DFT results

A Ga atom (with a share of the trapped electrons; neighbours O at 1.88, 1.90 and 1.96 Å; nearest metal Ga at 2.43 Å; 3.1 Å from the defect) at interstitial H (charge -1; as a hydroxyl; nearest metals Ga at 2.4 Å, In at 2.6 Å, Ga at 2.9 Å, Ga at 3.0 Å and Ga at 3.1 Å) in amorphous In-Ga-O with In:Ga = 1:1 was studied in r²SCAN (remark: such values missed their lab check; a learned potential made the glass; metals trap two of the electrons, and in HSE06 such forms are almost never as stable as charge +1; includes a lasting rearrangement of the glass), where its ⁷¹Ga quadrupole coupling constant (C_Q) equals -29.5 MHz and its asymmetry parameter η of the electric field gradient tensor equals 0.26.

BHOC(CH3)(CHC(CH3)(O))* → acac* + BH* on Mo(111) (acac: acetylacetonate) was studied in rev-vdW-DF2 (remark: not checked against measurements), where its reaction energy for separately adsorbed reactants and products equals -0.23 eV.

Within r²SCAN+rVV10, Ir single atom on free-standing graphene with a V_C defect whose 3 nearest-neighbour atoms are substituted by N (remark: this method missed its lab check) is found to have a binding strength at the deepest site, measured from the isolated atom (positive if bound) of 4.12 eV, an ETS (through-sheet penetration, free atom = 0) of -1.89 eV, an energy relative to bulk Ir at its deepest site of 3.46 eV, a relative energy of the pass-through transition state (zero: Ir atom in its bulk) of 5.69 eV, a lowest-energy-site energy with respect to an adatom on the pristine monolayer of -2.93 eV and a transition-state energy of through-layer migration, adatom on the pristine layer as reference of -0.70 eV.

Within HSE06-D3(BJ)//r²SCAN+rVV10, the reaction H2S(g) → SH* + H* (dissociative adsorption) at the two atoms of one dimer (bare Si and bare Si) on otherwise Cl-saturated Si(001)(2×1) (A = 2.36 nm² per surface cell) (remark: not checked against measurements) is found to have a binding energy before reaction (negative if bound) of -1.28 eV and a reaction energy ΔE, separated reactants → product of -2.82 eV.

a tetragonal BaTiO3(001) thin film (space group P4mm) with platinum (001) top and bottom electrodes shorted together (21 cation planes thick, ending in BaO, fcc Pt strained to fit the film, abrupt single-domain model) was studied in PBEsol with a finer k-mesh on r²SCAN+rVV10 geometries (remark: the same calculation in HSE06 missed its lab check), where its EC − EF at the interface that the polarisation points away from equals 0.48 eV, its Schottky barrier for electrons ΦBn (P toward the contact) equals 0.92 eV, its φBp at the interface where P points from the electrode into the film equals 1.35 eV and its hole SBH at the interface on the head side of the polarization vector equals 0.91 eV.

Within HSE06-D3//r²SCAN+rVV10, clean p(2×2) Ge(100) with tilted (buckled) surface dimers and adsorbed HCl (coverage 0.78 per nm², reacted: split into Cl (on Ge) and H (on Ge), 1 Cl-H bond opened) (remark: the same calculation in r2SCAN+rVV10 missed its lab check; other products may be lower) is found to have a ΔE_ads, reactive, from the gas phase (exothermic < 0) of -1.91 eV.

O-site As (As_O) in MgAl2O4 spinel [Fd-3m] was studied in DD-RSH-CAM (remark: this method missed its lab check on levels), where its 300 K emission peak width (FWHM) for capture of a VBM hole by the -1 charge state equals 0.76 eV.

Within HSE06 on r²SCAN+rVV10 geometries, wurtzite Al0.67Sc0.33N with Ge on 12.5% of the cation sites and compensating vacancies on 4.17% of the cation sites (stress-free, one quasi-random Al24Sc16Ge6N48 cell, lowest unconstrained path found for polarization reversal in 48 formula units) is found to have a computed energy gap (at the transition state) of 3.5 eV.